Relaxed structures from a DFT study of the reaction B-N-H* + Ti(NMe2)4 → B-N-Ti(NMe2)3* + HNMe2 (next cycle's ligand exchange; following N-H* + BCl3 → N-BCl2* + HCl and then N-BCl2* + NH3 → N-BCl(NH2)* + HCl and then N-BCl(NH2)* + NH3 → N-B(NH2)2* + HCl; the grafted B is bonded to one NH of the surface) on β-Si3N4(0001) with 6.0 NH2 and 6.0 NH per nm²

They can include metastable forms, forms that only their symmetry keeps from distorting, and reference structures, such as a clean host or a free molecule. Many lattices were held, and may come from another functional. Learned potentials proposed many of the starting structures, and made any amorphous part.

A slab (1 B, 6 C, 65 H, 74 N, 45 Si and 1 Ti atoms), relaxed in r2SCAN+rVV10 with the first 60 atoms held:
192
Lattice="13.1581 0 0 -6.5791 11.3953 0 0 0 30" pbc="T T F"
H 10.907 0.976 6
H 6.859 1.361 6
H 1.971 1.461 6
H 4.328 4.775 6
H 0.28 5.159 6
H 8.55 5.26 6
H -2.251 8.573 6
H 6.859 8.958 6
H 1.971 9.058 6
H 4.546 1.866 6.36
H -0.657 2.727 6.36
H 9.268 3.005 6.359
H -2.033 5.664 6.36
H 5.922 6.525 6.36
H 2.69 6.803 6.359
H 4.546 9.463 6.36
H -0.657 10.323 6.36
H -3.89 10.602 6.359
N 8.772 0 7.197
Si 10.487 0.212 7.197
Si 7.731 1.378 7.197
Si 1.52 2.207 7.197
N -0.203 2.392 7.197
N 4.609 2.426 7.197
N 8.752 2.779 7.197
N 2.193 3.798 7.197
Si 3.908 4.011 7.197
Si 1.152 5.177 7.197
Si 8.099 6.006 7.197
N -1.97 6.225 7.197
N 6.376 6.19 7.197
N 2.173 6.577 7.197
N -4.386 7.597 7.197
Si -2.672 7.809 7.197
Si 7.731 8.975 7.197
Si 1.52 9.804 7.197
N -0.203 9.989 7.197
N 4.609 10.023 7.197
N -4.406 10.375 7.197
N 4.386 0 8.649
N 10.985 1.02 8.649
N 1.97 1.372 8.649
N 6.782 1.406 8.649
Si 5.059 1.591 8.649
Si -1.152 2.42 8.649
Si 9.251 3.586 8.649
N -2.193 3.798 8.649
N 4.406 4.818 8.649
N 0.203 5.205 8.649
N 8.549 5.171 8.649
Si -1.52 5.39 8.649
Si 5.427 6.218 8.649
Si 2.672 7.384 8.649
N 4.386 7.597 8.649
N -2.173 8.617 8.649
N 1.97 8.969 8.649
N 6.782 9.003 8.649
Si 5.059 9.188 8.649
Si -1.152 10.017 8.649
Si -3.908 11.183 8.649
Si 10.492 0.2 10.101
Si 7.738 1.39 10.102
Si 1.506 2.208 10.102
N -0.218 2.392 10.093
N 4.615 2.413 10.092
N 8.761 2.791 10.093
N 2.192 3.799 10.132
Si 3.913 3.998 10.101
Si 1.159 5.19 10.102
Si 8.086 6.006 10.102
N -1.961 6.213 10.093
N 6.36 6.189 10.094
N 2.182 6.591 10.094
N -4.386 7.597 10.131
Si -2.664 7.798 10.102
Si 7.738 8.987 10.102
Si 1.504 9.801 10.108
N -0.22 9.988 10.096
N 4.615 10.009 10.094
N -4.4 10.389 10.094
N 2.192 11.393 10.135
N 4.383 -0.001 11.642
N 10.994 1 11.554
N 1.946 1.374 11.556
N 6.792 1.43 11.556
Si 5.072 1.585 11.552
Si -1.162 2.408 11.553
Si 9.252 3.602 11.553
N -2.189 3.8 11.64
N 4.414 4.797 11.557
N 0.217 5.225 11.557
N 8.529 5.172 11.555
Si -1.504 5.387 11.554
Si 5.417 6.204 11.555
Si 2.669 7.401 11.554
N 4.387 7.595 11.645
N -2.168 8.599 11.557
N 1.941 8.969 11.57
N 6.794 9.018 11.555
Si 5.075 9.182 11.552
Si -1.164 10.006 11.558
Si -3.915 11.197 11.556
N -0.159 2.429 12.936
N 4.541 2.441 12.931
N 8.775 2.721 12.933
N -2.022 6.247 12.934
N 6.42 6.219 12.938
N 2.204 6.501 12.934
N -0.162 10.035 12.941
N 4.551 10.044 12.93
N -4.403 10.32 12.939
Si 10.479 0.228 13.017
Si 7.722 1.377 13.018
Si 1.533 2.206 13.019
Si 3.893 4.017 13.014
Si 1.145 5.158 13.019
Si 8.115 6.007 13.017
Si -2.685 7.82 13.017
Si 7.721 8.96 13.02
Si 1.529 9.811 13.04
N 8.769 0.009 13.18
N 2.19 3.795 13.184
N 8.768 7.596 13.18
H 4.108 1.806 13.604
H 9.536 2.661 13.612
H -0.497 3.112 13.616
H -2.435 5.614 13.62
H 2.993 6.394 13.577
H 6.087 6.909 13.614
H 4.167 9.409 13.628
H -3.642 10.268 13.617
H -0.509 10.707 13.627
H 1.935 7.935 14.298
N 10.94 1.11 14.426
N 2.095 1.37 14.424
N 6.707 1.362 14.413
H 5.998 2.086 14.426
N 4.344 4.917 14.425
N 0.142 5.103 14.423
N 8.675 5.164 14.419
N -2.238 8.717 14.421
N 2.014 8.939 14.443
N 6.715 8.888 14.423
H 1.789 0.414 14.546
H 11.924 1.337 14.498
H 8.376 4.203 14.52
H 5.328 5.132 14.527
H -0.518 5.86 14.547
H -1.25 8.898 14.549
H 6.054 9.639 14.571
H 10.6 0.679 15.281
H 7.186 1.324 15.307
H 2.018 1.897 15.284
H 3.961 4.54 15.284
H 0.643 4.914 15.282
H 8.587 5.675 15.288
H -2.662 8.391 15.279
H 7.203 8.655 15.279
H 2.093 11.32 15.36
B 2.316 9.354 15.792
H -0.559 10.361 16.023
N 2.243 10.741 16.187
H 9.699 3.085 16.317
H 7.218 3.594 16.515
H 2.875 7.42 16.509
H -1.978 11.193 16.671
N 2.658 8.368 16.769
C -1.123 10.55 16.936
H 10.358 1.804 17.338
C 9.605 2.602 17.302
H -1.529 9.592 17.303
N 8.277 2.065 17.525
C 7.251 3.082 17.492
H 6.271 2.635 17.67
H 3.06 8.642 17.65
Ti 8.158 0.18 17.789
N -0.271 11.171 17.923
H 9.874 3.345 18.071
H 7.425 3.856 18.258
H 4.777 0.728 19.027
C 5.625 0.04 19.171
H 1.291 9.218 19.413
N 2.462 10.965 19.387
H -1.354 10.511 19.619
H 10.3 1.22 19.7
H 6.307 0.497 19.897
C 2.049 9.727 20.016
H 2.897 9.033 20.144
C 10.028 0.272 20.172
H 4.37 11.074 20.296
H 1.626 9.903 21.019
H 9.654 0.5 21.185

A slab (1 B, 6 C, 65 H, 74 N, 45 Si and 1 Ti atoms), relaxed in r2SCAN+rVV10 with the first 60 atoms held:
192
Lattice="13.1581 0 0 -6.5791 11.3953 0 0 0 30" pbc="T T F"
H 10.907 0.976 6
H 6.859 1.361 6
H 1.971 1.461 6
H 4.328 4.775 6
H 0.28 5.159 6
H 8.55 5.26 6
H -2.251 8.573 6
H 6.859 8.958 6
H 1.971 9.058 6
H 4.546 1.866 6.36
H -0.657 2.727 6.36
H 9.268 3.005 6.359
H -2.033 5.664 6.36
H 5.922 6.525 6.36
H 2.69 6.803 6.359
H 4.546 9.463 6.36
H -0.657 10.323 6.36
H -3.89 10.602 6.359
N 8.772 0 7.197
Si 10.487 0.212 7.197
Si 7.731 1.378 7.197
Si 1.52 2.207 7.197
N -0.203 2.392 7.197
N 4.609 2.426 7.197
N 8.752 2.779 7.197
N 2.193 3.798 7.197
Si 3.908 4.011 7.197
Si 1.152 5.177 7.197
Si 8.099 6.006 7.197
N -1.97 6.225 7.197
N 6.376 6.19 7.197
N 2.173 6.577 7.197
N -4.386 7.597 7.197
Si -2.672 7.809 7.197
Si 7.731 8.975 7.197
Si 1.52 9.804 7.197
N -0.203 9.989 7.197
N 4.609 10.023 7.197
N -4.406 10.375 7.197
N 4.386 0 8.649
N 10.985 1.02 8.649
N 1.97 1.372 8.649
N 6.782 1.406 8.649
Si 5.059 1.591 8.649
Si -1.152 2.42 8.649
Si 9.251 3.586 8.649
N -2.193 3.798 8.649
N 4.406 4.818 8.649
N 0.203 5.205 8.649
N 8.549 5.171 8.649
Si -1.52 5.39 8.649
Si 5.427 6.218 8.649
Si 2.672 7.384 8.649
N 4.386 7.597 8.649
N -2.173 8.617 8.649
N 1.97 8.969 8.649
N 6.782 9.003 8.649
Si 5.059 9.188 8.649
Si -1.152 10.017 8.649
Si -3.908 11.183 8.649
Si 10.493 0.2 10.103
Si 7.738 1.39 10.103
Si 1.505 2.208 10.102
N -0.219 2.392 10.094
N 4.616 2.413 10.093
N 8.761 2.792 10.095
N 2.193 3.798 10.132
Si 3.914 3.998 10.101
Si 1.159 5.189 10.101
Si 8.086 6.006 10.102
N -1.962 6.213 10.094
N 6.361 6.189 10.093
N 2.182 6.589 10.091
N -4.386 7.597 10.131
Si -2.664 7.799 10.103
Si 7.738 8.987 10.102
Si 1.504 9.802 10.105
N -0.219 9.989 10.094
N 4.617 10.009 10.095
N -4.4 10.389 10.094
N 2.193 11.394 10.136
Si 2.671 7.399 11.549
N 4.383 0.001 11.641
N 10.995 0.999 11.559
N 1.946 1.374 11.556
N 6.794 1.426 11.557
Si 5.074 1.585 11.552
Si -1.163 2.409 11.555
Si 9.248 3.601 11.556
N -2.191 3.8 11.644
N 4.416 4.796 11.557
N 0.216 5.222 11.556
N 8.53 5.174 11.556
Si -1.505 5.387 11.556
Si 5.419 6.204 11.554
N 4.388 7.595 11.642
N -2.167 8.601 11.556
N 1.943 8.966 11.563
N 6.795 9.02 11.557
Si 5.076 9.182 11.554
Si -1.164 10.009 11.556
Si -3.914 11.198 11.555
N -0.159 2.43 12.937
N 4.546 2.442 12.933
N 8.768 2.718 12.936
N 6.422 6.225 12.937
N -2.019 6.252 12.937
N 2.207 6.494 12.925
N -0.16 10.037 12.934
N 4.551 10.041 12.934
N -4.403 10.325 12.939
Si 10.482 0.226 13.023
Si 7.721 1.368 13.023
Si 1.533 2.204 13.019
Si 3.895 4.016 13.014
Si 1.146 5.154 13.015
Si 8.117 6.013 13.016
Si -2.68 7.826 13.02
Si 7.723 8.964 13.021
Si 1.53 9.807 13.03
N 8.773 0.002 13.186
N 2.192 3.792 13.183
N -4.386 7.601 13.182
H 4.114 1.807 13.606
H 9.524 2.668 13.622
H -0.495 3.116 13.614
H -2.431 5.619 13.624
H 2.995 6.391 13.57
H 6.087 6.913 13.613
H 4.161 9.405 13.628
H -3.642 10.275 13.619
H -0.501 10.709 13.624
H 1.895 7.905 14.241
N 10.944 1.109 14.434
N 6.707 1.332 14.416
N 2.095 1.376 14.428
H 6 2.057 14.445
N 4.341 4.922 14.421
N 0.148 5.105 14.423
N 8.672 5.168 14.416
N -2.233 8.727 14.424
N 1.999 8.903 14.415
N 6.718 8.893 14.426
H 11.926 1.351 14.494
H 8.36 4.21 14.51
H 5.322 5.144 14.531
H 1.792 0.421 14.565
H -0.508 5.862 14.561
H -1.249 8.924 14.555
H 6.057 9.644 14.57
H 10.624 0.684 15.299
H 7.171 1.252 15.318
H 2.018 1.916 15.28
H 3.944 4.57 15.283
H 0.636 4.877 15.279
H 8.577 5.676 15.286
H -2.656 8.399 15.283
H 7.208 8.664 15.281
H 2.179 11.267 15.366
B 2.155 9.281 15.793
N 2.203 10.671 16.193
H 8.665 3.216 16.377
H -0.735 10.702 16.49
H 2.306 7.281 16.55
H 6.161 3.054 16.671
N 2.258 8.258 16.786
H -0.874 9.023 17.047
H 9.677 2.174 17.38
C 8.721 2.709 17.352
C -0.921 10.075 17.372
N 7.613 1.792 17.542
C 6.337 2.466 17.588
H 5.525 1.74 17.686
H -1.949 10.283 17.71
H 2.463 8.452 17.752
Ti 1.543 11.362 17.853
H 4.419 10.206 18.032
H 8.748 3.487 18.134
H 6.276 3.167 18.436
N 0.046 10.342 18.419
C 4.291 10.686 19.005
H 11.619 0.096 19.093
N 2.946 11.195 19.137
H -0.099 8.448 19.337
C -0.158 9.521 19.587
H 4.521 9.947 19.79
H -1.148 9.696 20.035
H 0.601 9.735 20.343
C 9.29 0.462 20.402
H 8.269 0.861 20.447
H 9.984 1.303 20.564
H 2.83 11.164 21.251

A slab (1 B, 6 C, 65 H, 74 N, 45 Si and 1 Ti atoms), relaxed in r2SCAN+rVV10 with the first 60 atoms held:
192
Lattice="13.1581 0 0 -6.5791 11.3953 0 0 0 30" pbc="T T F"
H 10.907 0.976 6
H 6.859 1.361 6
H 1.971 1.461 6
H 4.328 4.775 6
H 0.28 5.159 6
H 8.55 5.26 6
H -2.251 8.573 6
H 6.859 8.958 6
H 1.971 9.058 6
H 4.546 1.866 6.36
H -0.657 2.727 6.36
H 9.268 3.005 6.359
H -2.033 5.664 6.36
H 5.922 6.525 6.36
H 2.69 6.803 6.359
H 4.546 9.463 6.36
H -0.657 10.323 6.36
H -3.89 10.602 6.359
N 8.772 0 7.197
Si 10.487 0.212 7.197
Si 7.731 1.378 7.197
Si 1.52 2.207 7.197
N -0.203 2.392 7.197
N 4.609 2.426 7.197
N 8.752 2.779 7.197
N 2.193 3.798 7.197
Si 3.908 4.011 7.197
Si 1.152 5.177 7.197
Si 8.099 6.006 7.197
N -1.97 6.225 7.197
N 6.376 6.19 7.197
N 2.173 6.577 7.197
N -4.386 7.597 7.197
Si -2.672 7.809 7.197
Si 7.731 8.975 7.197
Si 1.52 9.804 7.197
N -0.203 9.989 7.197
N 4.609 10.023 7.197
N -4.406 10.375 7.197
N 4.386 0 8.649
N 10.985 1.02 8.649
N 1.97 1.372 8.649
N 6.782 1.406 8.649
Si 5.059 1.591 8.649
Si -1.152 2.42 8.649
Si 9.251 3.586 8.649
N -2.193 3.798 8.649
N 4.406 4.818 8.649
N 0.203 5.205 8.649
N 8.549 5.171 8.649
Si -1.52 5.39 8.649
Si 5.427 6.218 8.649
Si 2.672 7.384 8.649
N 4.386 7.597 8.649
N -2.173 8.617 8.649
N 1.97 8.969 8.649
N 6.782 9.003 8.649
Si 5.059 9.188 8.649
Si -1.152 10.017 8.649
Si -3.908 11.183 8.649
Si 10.493 0.2 10.102
Si 7.738 1.39 10.102
Si 1.506 2.208 10.102
N -0.219 2.393 10.093
N 4.616 2.412 10.094
N 8.761 2.791 10.094
N 2.193 3.799 10.132
Si 3.914 3.998 10.101
Si 1.159 5.189 10.102
Si 8.086 6.006 10.102
N -1.962 6.212 10.094
N 6.361 6.189 10.094
N 2.182 6.59 10.093
N -4.387 7.597 10.131
Si -2.665 7.798 10.102
Si 7.738 8.988 10.102
Si 1.505 9.802 10.106
N -0.219 9.989 10.093
N 4.617 10.009 10.095
N -4.4 10.389 10.094
N 2.193 11.393 10.134
N 4.383 0 11.642
N 10.995 1.001 11.556
N 1.947 1.374 11.557
N 6.794 1.424 11.555
Si 5.075 1.585 11.554
Si -1.163 2.412 11.552
Si 9.244 3.6 11.557
N -2.195 3.799 11.647
N 4.415 4.798 11.557
N 0.216 5.222 11.556
N 8.53 5.174 11.556
Si -1.506 5.387 11.556
Si 5.419 6.204 11.555
Si 2.67 7.4 11.552
N 4.388 7.594 11.645
N -2.168 8.6 11.556
N 1.945 8.968 11.565
N 6.795 9.019 11.556
Si 5.074 9.181 11.554
Si -1.165 10.006 11.553
Si -3.913 11.197 11.556
N -0.155 2.443 12.931
N 4.554 2.446 12.934
N 8.753 2.721 12.939
N 6.424 6.221 12.937
N -2.016 6.251 12.937
N 2.201 6.502 12.932
N -0.162 10.026 12.932
N 4.547 10.04 12.934
N -4.402 10.321 12.939
Si 10.479 0.227 13.018
Si 7.715 1.364 13.023
Si 1.536 2.209 13.018
Si 3.899 4.019 13.016
Si 1.147 5.157 13.016
Si 8.119 6.009 13.018
Si -2.677 7.825 13.021
Si 7.725 8.959 13.018
Si 1.528 9.806 13.034
N 8.77 0.002 13.182
N 2.195 3.795 13.184
N -4.383 7.598 13.182
H 4.133 1.811 13.614
H 9.508 2.674 13.625
H -0.483 3.144 13.599
H -2.432 5.618 13.622
H 2.985 6.406 13.581
H 6.09 6.91 13.613
H 4.146 9.404 13.621
H -3.639 10.269 13.617
H -0.513 10.691 13.621
H 1.865 7.931 14.3
N 10.965 1.121 14.414
N 6.703 1.297 14.414
N 2.084 1.37 14.426
H 11.941 1.398 14.4
N 4.343 4.922 14.424
N 0.147 5.1 14.423
N 8.678 5.171 14.421
N -2.235 8.724 14.428
N 1.992 8.931 14.439
N 6.715 8.884 14.418
H 1.782 0.412 14.541
H 6.021 2.03 14.547
H 8.366 4.217 14.539
H 5.325 5.142 14.535
H 6.039 9.624 14.546
H -0.514 5.855 14.555
H -1.252 8.917 14.572
H 10.753 0.643 15.286
H 7.091 0.964 15.286
H 1.996 1.893 15.288
H 3.947 4.561 15.283
H 0.641 4.889 15.281
H 8.601 5.695 15.284
H -2.673 8.402 15.281
H 7.2 8.675 15.281
H 2.204 11.31 15.355
B 2.269 9.334 15.797
H 9.431 2.459 16.185
N 2.338 10.724 16.18
H 6.144 11.083 16.366
H 7.819 3.128 16.506
H 2.549 7.342 16.553
N 2.504 8.321 16.777
H -0.626 2.074 16.958
C 8.778 2.854 16.975
H 5.025 9.918 17.105
H 9.245 3.782 17.347
C 5.612 10.824 17.297
N 11.339 0.514 17.74
H 2.697 8.546 17.739
Ti 9.455 0.211 17.815
C 12.067 1.75 17.906
N 8.595 1.891 18.041
H 6.376 10.581 18.053
H 11.4 2.545 18.246
H -0.283 1.641 18.646
H 0.519 10.561 18.633
H 6.731 2.625 18.714
C 7.736 2.375 19.093
N 2.518 10.446 19.279
H 0.944 9.028 19.403
C 1.115 10.115 19.439
H 8.144 3.29 19.554
H 7.628 1.623 19.878
H 4.404 10.143 20.119
H 3.299 8.758 20.284
C 3.363 9.859 20.288
H 0.718 10.485 20.398
H 3.077 10.192 21.299

A slab (1 B, 6 C, 65 H, 74 N, 45 Si and 1 Ti atoms), relaxed in r2SCAN+rVV10 with the first 60 atoms held:
192
Lattice="13.1581 0 0 -6.5791 11.3953 0 0 0 30" pbc="T T F"
H 10.907 0.976 6
H 6.859 1.361 6
H 1.971 1.461 6
H 4.328 4.775 6
H 0.28 5.159 6
H 8.55 5.26 6
H -2.251 8.573 6
H 6.859 8.958 6
H 1.971 9.058 6
H 4.546 1.866 6.36
H -0.657 2.727 6.36
H 9.268 3.005 6.359
H -2.033 5.664 6.36
H 5.922 6.525 6.36
H 2.69 6.803 6.359
H 4.546 9.463 6.36
H -0.657 10.323 6.36
H -3.89 10.602 6.359
N 8.772 0 7.197
Si 10.487 0.212 7.197
Si 7.731 1.378 7.197
Si 1.52 2.207 7.197
N -0.203 2.392 7.197
N 4.609 2.426 7.197
N 8.752 2.779 7.197
N 2.193 3.798 7.197
Si 3.908 4.011 7.197
Si 1.152 5.177 7.197
Si 8.099 6.006 7.197
N -1.97 6.225 7.197
N 6.376 6.19 7.197
N 2.173 6.577 7.197
N -4.386 7.597 7.197
Si -2.672 7.809 7.197
Si 7.731 8.975 7.197
Si 1.52 9.804 7.197
N -0.203 9.989 7.197
N 4.609 10.023 7.197
N -4.406 10.375 7.197
N 4.386 0 8.649
N 10.985 1.02 8.649
N 1.97 1.372 8.649
N 6.782 1.406 8.649
Si 5.059 1.591 8.649
Si -1.152 2.42 8.649
Si 9.251 3.586 8.649
N -2.193 3.798 8.649
N 4.406 4.818 8.649
N 0.203 5.205 8.649
N 8.549 5.171 8.649
Si -1.52 5.39 8.649
Si 5.427 6.218 8.649
Si 2.672 7.384 8.649
N 4.386 7.597 8.649
N -2.173 8.617 8.649
N 1.97 8.969 8.649
N 6.782 9.003 8.649
Si 5.059 9.188 8.649
Si -1.152 10.017 8.649
Si -3.908 11.183 8.649
Si 10.493 0.2 10.103
Si 7.739 1.39 10.101
Si 1.505 2.208 10.101
N -0.22 2.393 10.094
N 4.616 2.413 10.093
N 8.762 2.792 10.095
N 2.192 3.799 10.132
Si 3.914 3.998 10.101
Si 1.158 5.189 10.101
Si 8.086 6.007 10.102
N -1.963 6.212 10.095
N 6.361 6.189 10.093
N 2.181 6.59 10.093
N -4.386 7.598 10.131
Si -2.665 7.798 10.102
Si 7.738 8.988 10.102
Si 1.505 9.802 10.105
N -0.219 9.989 10.093
N 4.617 10.009 10.095
N -4.4 10.39 10.094
N 2.193 11.394 10.133
N 4.384 0.002 11.642
N 10.995 0.999 11.559
N 1.947 1.375 11.555
N 6.796 1.426 11.552
Si 5.076 1.587 11.554
Si -1.164 2.41 11.554
Si 9.244 3.601 11.558
N 10.964 3.798 11.649
N 4.413 4.799 11.555
N 0.214 5.221 11.556
N 8.532 5.175 11.556
Si -1.507 5.386 11.556
Si 5.419 6.204 11.554
Si 2.67 7.399 11.551
N 4.388 7.593 11.644
N -2.168 8.601 11.556
N 1.947 8.968 11.562
N 6.795 9.02 11.558
Si 5.074 9.18 11.555
Si -1.165 10.009 11.551
Si -3.913 11.199 11.555
N -0.156 2.435 12.934
N 4.551 2.449 12.931
N 8.751 2.723 12.94
N 6.424 6.222 12.936
N -2.017 6.252 12.938
N 2.196 6.505 12.931
N -0.161 10.031 12.927
N 4.546 10.037 12.935
N -4.402 10.324 12.939
Si 10.481 0.224 13.021
Si 7.716 1.364 13.022
Si 1.537 2.209 13.017
Si 3.897 4.022 13.016
Si 1.145 5.158 13.016
Si 8.119 6.012 13.017
Si -2.678 7.827 13.021
Si 7.725 8.963 13.02
Si 1.53 9.806 13.028
N 8.772 0.003 13.182
N 2.192 3.797 13.183
N -4.384 7.601 13.183
H 4.133 1.815 13.613
H 9.504 2.679 13.629
H -0.49 3.125 13.608
H -2.436 5.619 13.621
H 2.976 6.419 13.588
H 6.086 6.906 13.615
H 4.154 9.404 13.63
H -3.641 10.274 13.619
H -0.512 10.699 13.614
H 1.815 7.931 14.296
N 10.962 1.11 14.424
N 6.705 1.31 14.407
N 2.095 1.376 14.425
N 4.341 4.925 14.422
N 0.146 5.103 14.426
N 8.677 5.176 14.423
N -2.229 8.726 14.429
N 1.975 8.925 14.438
N 6.719 8.892 14.424
H 11.944 1.357 14.452
H 6.012 2.029 14.548
H 8.355 4.225 14.548
H 5.322 5.138 14.547
H 1.787 0.421 14.552
H -0.518 5.854 14.56
H -1.244 8.915 14.565
H 6.053 9.64 14.564
H 10.671 0.695 15.303
H 7.004 0.865 15.265
H 2.008 1.91 15.28
H 3.918 4.599 15.281
H 0.641 4.884 15.28
H 8.605 5.706 15.282
H -2.657 8.396 15.285
H 7.209 8.669 15.281
H 2.281 11.296 15.33
B 1.98 9.354 15.817
H 8.467 2.497 16.124
N 2.165 10.739 16.178
H 10.124 3.067 16.368
H -1.566 11.29 16.396
H 1.676 7.398 16.65
N 1.769 8.38 16.841
H 5.275 2.301 16.932
C 9.171 2.87 16.881
H 8.778 3.834 17.248
H -0.507 10.118 17.207
C -1.042 11.065 17.341
N 6.454 0.731 17.716
Ti 8.313 0.308 17.799
H 1.851 8.615 17.817
C 5.798 2.008 17.859
N 9.312 1.917 17.965
H 6.525 2.786 18.104
H -1.809 10.911 18.118
H 11.246 2.509 18.575
H 5.043 1.983 18.661
H 4.041 10.578 18.693
C 10.234 2.357 18.983
N 2.023 10.548 19.284
H 9.915 3.315 19.425
H 3.53 9.06 19.444
C 3.404 10.154 19.48
H 10.296 1.621 19.789
H 0.1 10.312 20.057
H 1.136 8.877 20.229
C 1.121 9.98 20.254
H 3.794 10.5 20.451
H 1.387 10.28 21.28
